Computed values

formula; case; method; remark; result
N_O in amorphous Ga-Zn oxide (Ga:Zn = 2:1); charge -1, as a nitride ion, with N bonded to Ga at 1.82 Å, Ga at 1.87 Å, Ga at 1.88 Å, Zn at 2.23 Å; r²SCAN; a learned potential made the glass; "harmonic wavenumber of the highest localised defect vibration (host immobilised) 805 cm^-1; AIM charge q(N) of that atom -1.63 e"
single F-for-O substitution in an amorphous oxide with cation composition In:Ga:Zn = 2:3:1; q = +1, fluoride, d(F–Ga) = 1.92 Å, d(F–In) = 2.31 Å; r²SCAN; a learned potential made the glass; "harmonic wavenumber of the highest localised defect vibration (host immobilised) 417 cm^-1; AIM charge q(F) of that atom -0.80 e"